Calculated properties

HfGaAl2 (Fmmm) was studied in r2SCAN, where its DOS near EF (about ±0.4 eV) equals 0.279 states/eV per atom.